{"compound": "CInTh3", "space_group": "Pm-3m", "system": "wavelength: 450, thickness: 10", "method": "DFT-PBEsol", "chroma C*": 2, "share of sunlight that a flat surface absorbs [%]": 37, "transmittance of daylight through a film 10 nm thick [%]": 20, "width of the hyperbolic range of photon energy [eV]": 0.00, "contrast of the reflectance between polarisations at 450 nm [points]": 0}
{"compound": "3R-CuLaO2", "method": "DFT (r2SCAN)", "electron effective mass [electron masses]": 0.79}
{"compound": "BiCsP2Se6", "space_group": "Pc", "method": "DFT (r2SCAN)", "formation energy [eV per atom]": -0.47}
{"compound": "PdSb (palladium antimonide)", "space_group": "Pm-3m", "method": "r2SCAN, from the optical spectrum", "plasma energy of the free electrons [eV]": 7.90}